First-principles data

## AlB4N5 [I-4m2]
r2SCAN results
static dielectric constant: 8.5